Calculated properties

Task: estimate the PBE+D3(BJ) result for Cu2CdGeO4 in P-3m1 (remark: doubtful).
Answer: mean bond length between the Cu site and its 3 nearest neighbours 2.047 Å

Q: What does r2SCAN meta-GGA give for Na4CuO3 in Cc?
A: The mean bond length between the Cu site and its 3 nearest neighbours is 1.871 Å.